| formula | symmetry | case | theory | computed band gap [eV] |
|---|---|---|---|---|
| Ta$_2$Li | P2$_1$/m, no. 11 | on the lattice of Ta2Cu | HSE06 | 0.00 |